Computed values

At the r2SCAN+rVV10 level, Tl3YBr6 (P21/c, #14) shows a volume of 34.5 A^3/atom.

At the DFT (PBE) level, Na3MnCrS5 (C2/m, #12) shows a volume of 18.6 A^3/atom.